DFT results

compound; space group; theory; density of states within about 0.2 eV of the Fermi energy [states/eV per atom]; average v_F [10⁵ m/s]; spin polarisation near the Fermi level [%]; highest spin moment of any atom [μB]
MnPtGe; P-6m2; MS-B86bl; 0.415; 5.446; -34.83; 3.775